Simulation summary

Ga4Al4AsPSb6 (space group Cm), at 1.5 GPa / DFT (r2SCAN) / longest Sb bond length in the first coordination shell 2.657 Å / relative volume change -2.428 %
antimony sesquioxide (space group P2₁/m), 4 GPa / r2SCAN+D3(BJ) / longest Sb bond length in the first coordination shell 2.012 Å / relative volume change -11.44 %
Ni₃Sb₄ (space group C2/m), 2.5 GPa / DFT (r2SCAN) / longest Sb bond length in the first coordination shell 2.895 Å / relative volume change -2.355 %
Ti₆CrSb₂ (space group Amm2), uniaxial strain ∥ [001]: +2% / DFT-PBEsol / longest Sb bond length in the first coordination shell 2.848 Å / average transverse strain -0.755 %
In₆PBi₂Sb₃ (space group Cm), uniaxial strain ∥ [001]: +2% / DFT (r2SCAN) / longest Sb bond length in the first coordination shell 2.944 Å / average transverse strain -0.570 %
Ga4Al2AsSb5 (space group C2), +1% biaxial strain in the (001) plane / hybrid DFT (HSE06) / longest Sb bond length in the first coordination shell 2.681 Å / strain perpendicular to the (001) plane -0.689 %
Au₆InSb (space group Pmm2), uniaxial strain ∥ [100]: -3% / DFT (r2SCAN) / longest Sb bond length in the first coordination shell 3.080 Å
Al₇P₆Sb (space group Cm), 2 GPa / DFT (r2SCAN) / longest Sb bond length in the first coordination shell 2.604 Å / relative volume change -2.238 %
Sb₄As₂TeS₃ (space group Cm), uniaxial strain ∥ [010]: -0.8% / HSE06+D3 / longest Sb bond length in the first coordination shell 2.816 Å / average transverse strain 0.340 %
La₅P₄Sb (space group C2/m), biaxial ε∥ = -1%, (001) plane / DFT-PBEsol / longest Sb bond length in the first coordination shell 3.147 Å / strain perpendicular to the (001) plane 0.731 %
chalcostibite copper antimony disulphide, uniaxial strain ∥ [010]: -3.6% / hybrid DFT (HSE06) / longest Sb bond length in the first coordination shell 2.546 Å / average transverse strain 0.997 %
Sb₄Ta₂O₁₁ (space group P1̄), biaxial ε∥ = +1.5%, (001) plane / DFT (r2SCAN) (remark: doubtful: a label or description may not fit the structure that was computed) / longest Sb bond length in the first coordination shell 2.725 Å